Computed values

Compound  System  Theory  Remark  Oxygen-17 quadrupolar coupling C_Q [MHz]  Quadrupolar asymmetry parameter η_Q
amorphous InGaZnO4 (cooled at 270 K/ps)  O atom (bonded to 2 In and 1 Ga; 3.78 Å from the defect) at an O vacancy holding one H (charge +1; as H on metal; the missing O was bonded to 2 In and 1 Ga; nearest metals Ga at 1.9 Å, In at 2.1 Å, In at 2.5 Å, Ga at 3.5 Å and In at 3.5 Å)  DFT-r2SCAN  such values missed their lab check; a learned potential made the glass; the sign means little, as η is near 1  4.58  0.95